DFT results

According to N12-SX, Se2S (P1) (-2.4% biaxial strain in the (001) plane) has a calculated bandgap of 2.40 eV.